Computed values

compound & symmetry & method & result \\
\hline
monoclinic Ti$_{15}$VS$_{32}$ & C2/m & r²SCANh & calculated E$_{gap}$ 0.24 eV \\
monoclinic HoTiO$_3$Cl & C2/m & r2SCAN & bulk elastic modulus 104 GPa \\